Computed values

crystal & symmetry & method & result \\
\hline
tetragonal Cr$_{2}$MoNi$_{9}$ & P4/mmm & r2SCAN & unscreened Drude plasma energy 3.03 eV; smallest principal Drude plasma energy ħω_p 2.18 eV; LSPR quality factor −ε′/ε″ (λ = 633 nm) 0.07; absorptance averaged over the solar spectrum in the opaque limit 34 %; luminous transmittance of a 10 nm thick film 11 %; bandwidth of hyperbolic dispersion 0.00 eV \\
B2 MnNi & Pm-3m & r2SCAN & unscreened Drude plasma energy 6.28 eV; lowest plasmon energy 7.68 eV; LSPR quality factor −ε′/ε″ (λ = 633 nm) 0.16; absorptance averaged over the solar spectrum in the opaque limit 43 %; luminous transmittance of a 10 nm thick film 35 %; average interband dielectric loss factor ε″ over the 800–2500 nm band 9.2 \\
monoclinic Cu$_{6}$SnZn$_{2}$ & C2/m & r2SCAN & unscreened Drude plasma energy 7.88 eV; smallest principal Drude plasma energy ħω_p 7.44 eV; lowest plasmon energy 12.59 eV; LSPR quality factor −ε′/ε″ (λ = 633 nm) 1.1; absorptance averaged over the solar spectrum in the opaque limit 23 %; luminous transmittance of a 10 nm thick film 27 % \\
monoclinic La$_{4}$RuZn$_{2}$ & C2/m & r2SCAN & unscreened Drude plasma energy 2.89 eV; smallest principal Drude plasma energy ħω_p 2.74 eV; lowest plasmon energy 11.22 eV; LSPR quality factor −ε′/ε″ (λ = 633 nm) 0.30; absorptance averaged over the solar spectrum in the opaque limit 38 %; luminous transmittance of a 10 nm thick film 25 % \\
Nb2Ru3Ir3 & Pmmm & r2SCAN & unscreened Drude plasma energy 6.25 eV; smallest principal Drude plasma energy ħω_p 5.67 eV; lowest plasmon energy 13.24 eV; absorptance averaged over the solar spectrum in the opaque limit 34 %; luminous transmittance of a 10 nm thick film 10 %; bandwidth of hyperbolic dispersion 0.00 eV \\
orthorhombic La$_{3}$Sb$_{2}$Se & Immm & r2SCAN+rVV10 & unscreened Drude plasma energy 3.42 eV; smallest principal Drude plasma energy ħω_p 3.34 eV; lowest plasmon energy 1.05 eV; photon-energy span of the clear window above the plasmon 0.31 eV; absorptance averaged over the solar spectrum in the opaque limit 64 %; luminous transmittance of a 10 nm thick film 45 % \\
cubic AlCoFeRu & F$\bar{4}$3m & r2SCAN & unscreened Drude plasma energy 4.10 eV; lowest plasmon energy 19.06 eV; absorptance averaged over the solar spectrum in the opaque limit 44 %; luminous transmittance of a 10 nm thick film 11 %; average interband dielectric loss factor ε″ over the 800–2500 nm band 19 \\
tetragonal BiO$_{4}$U$_{3}$ & P4/mmm & r2SCAN+U & unscreened Drude plasma energy 2.25 eV; lowest plasmon energy 15.31 eV; absorptance averaged over the solar spectrum in the opaque limit 67 %; luminous transmittance of a 10 nm thick film 62 %; average interband dielectric loss factor ε″ over the 800–2500 nm band 11 \\
orthorhombic GaHf$_{2}$Zn$_{3}$ & Pmm2 & r2SCAN & unscreened Drude plasma energy 4.00 eV; smallest principal Drude plasma energy ħω_p 3.48 eV; lowest plasmon energy 15.92 eV; absorptance averaged over the solar spectrum in the opaque limit 48 %; luminous transmittance of a 10 nm thick film 28 %; bandwidth of hyperbolic dispersion 0.00 eV \\
YCuIn2 & I4/mmm & r2SCAN & unscreened Drude plasma energy 4.78 eV; smallest principal Drude plasma energy ħω_p 3.51 eV; lowest plasmon energy 12.13 eV; LSPR quality factor −ε′/ε″ (λ = 633 nm) 0.20; absorptance averaged over the solar spectrum in the opaque limit 35 %; luminous transmittance of a 10 nm thick film 19 % \\
cubic AuCu$_{4}$Tb & F$\bar{4}$3m & r2SCAN & unscreened Drude plasma energy 3.44 eV; lowest plasmon energy 10.25 eV; absorptance averaged over the solar spectrum in the opaque limit 39 %; luminous transmittance of a 10 nm thick film 23 %; average interband dielectric loss factor ε″ over the 800–2500 nm band 39 \\
monoclinic Ba$_{5}$I$_{3}$P$_{5}$ & C2/m & r2SCAN+rVV10 & unscreened Drude plasma energy 1.26 eV; smallest principal Drude plasma energy ħω_p 0.03 eV; lowest plasmon energy 0.88 eV; interband absorption onset energy 2.85 eV; photon-energy span of the clear window above the plasmon 1.98 eV; absorptance averaged over the solar spectrum in the opaque limit 78 % \\
tetragonal Al$_{2}$Cu$_{5}$Mg & I4$_{1}$/amd & r2SCAN & unscreened Drude plasma energy 7.58 eV; lowest plasmon energy 15.06 eV; absorptance averaged over the solar spectrum in the opaque limit 28 %; luminous transmittance of a 10 nm thick film 26 %; bandwidth of hyperbolic dispersion 0.00 eV; average interband dielectric loss factor ε″ over the 800–2500 nm band 7.5 \\
BaAg6Sn6 & Immm & r2SCAN & unscreened Drude plasma energy 4.70 eV; smallest principal Drude plasma energy ħω_p 4.56 eV; lowest plasmon energy 11.70 eV; LSPR quality factor −ε′/ε″ (λ = 633 nm) 0.51; absorptance averaged over the solar spectrum in the opaque limit 30 %; luminous transmittance of a 10 nm thick film 18 % \\
tetragonal Ba$_{2}$O$_{4}$Y & I4/mmm & r2SCAN & unscreened Drude plasma energy 1.55 eV; smallest principal Drude plasma energy ħω_p 1.12 eV; lowest plasmon energy 0.95 eV; photon-energy span of the clear window above the plasmon 0.02 eV; absorptance averaged over the solar spectrum in the opaque limit 72 %; luminous transmittance of a 10 nm thick film 98 % \\
Zr2PdGa & P4/mmm & r2SCAN & unscreened Drude plasma energy 5.39 eV; smallest principal Drude plasma energy ħω_p 4.36 eV; lowest plasmon energy 15.02 eV; LSPR quality factor −ε′/ε″ (λ = 633 nm) 0.66; absorptance averaged over the solar spectrum in the opaque limit 35 %; luminous transmittance of a 10 nm thick film 37 % \\